[r²SCAN+rVV10] Sb₅Se (#44), (010) surface plane: E_surf = 0.38 J/m²
[r2SCAN] Er₃GaS₆ (#58) (remark: 4f moments left out): net spin moment = 0.00 μB/atom
[r2SCAN] Li₂Mg₃ (#166), (0001) surface plane: vacuum work function = 2.90 eV
[r2SCAN] PrFe₂GeC (#63), (111) surface plane: E_surf = 1.66 J/m²
[LDA] Hf₃TaAl₂C₂ (#156): mass per unit volume = 10.79 g/cm³, energy relative to competing phases = 16 meV/atom, total density of states (TDOS) at E_F = 0.32 per eV per atom
[r2SCAN] CaTi2N3 (P-3m1), (01-11) surface: vacuum work function = 1.44 eV
[r2SCAN] Ti₄TaIr (#123), (203) surface plane: vacuum work function = 3.78 eV
[r²SCAN+rVV10] LiRhIn4 (I4/mcm): net spin moment = 0.00 μB/atom
[r²SCAN+U] Li2CoW2O8 (P-1): max. atomic moment = 2.61 Bohr magnetons, saturation magnetization = 0.00 T, energetic preference for ferromagnetism over the lowest-lying alternative ordering = -3 meV per magnetic atom
[r²SCAN+rVV10] Y₄Ga₂O (#139): E_form = -1.34 eV per atom
[RPBE] SrCu₂Al₃ (#191), (101̄0) surface plane: N adsorption energy (RPBE) = -0.56 eV
[r2SCAN] KNa₂GdBr₆ (#4): E_form = -1.98 eV per atom
[r²SCAN+U] Zn₄Cr₃W(P₂O₇)₄ (#1): mass per unit volume = 4.32 g/cm³, energy relative to competing phases = 72 meV/atom
[r2SCAN] ZnCo₃Fe₈O₁₆ (#1): modulus of rigidity = 68 GPa, Young's modulus = 184 GPa
[the study of adsorption in HSE06+D4 (starting from r²SCAN+rVV10's structures)] monoclinic tantalum ditelluride (#12), (201̄) surface plane: ΔE_ads of H (HSE06-D4) = 0.27 eV
[r2SCAN] Ni₂ZnP (#62), (210) surface plane, spin-restricted: vacuum work function = 4.99 eV
[r²SCAN+rVV10] orthorhombic perovskite sodium magnesium fluoride: bulk elastic modulus = 81 GPa; vs experiment: bulk modulus 75.7 GPa (orthorhombic perovskite, single crystal, 298 K, adiabatic)
[r2SCAN] Ti3TaC4 (Pm-3m): E_form = -0.96 eV per atom
[r2SCAN] body-centered tetragonal tin (#139), (001) surface plane: vacuum work function = 4.10 eV; vs experiment: Sn (hexagonal): work function 4.38 eV (photoelectric effect)
[r2SCAN] BaAu₅Sn₂ (#71): net spin moment = 0.00 μB/atom
[r2SCAN] CaGd₄O₇ (#2): modulus of rigidity = 51 GPa, Young's modulus = 136 GPa
[DD-r²SCANH with spin-orbit coupling] tetragonal barium magnesium disilicate: difference between the lowest direct and fundamental band gaps (E_dir − E_g) in DD-r2SCANH = 0.08 eV
[r²SCAN (on a learned potential's structures, which DFT didn't relax again where its forces were small, with any size correction from that potential's own relaxations)] gamma-calcium orthogermanate: interstitial Cu migration barrier along the lowest-energy path = 0.409 eV
[r²SCAN+rVV10] NdBiO₂Cl₂ (#99): mass per unit volume = 6.88 g/cm³, energy relative to competing phases = 0 meV/atom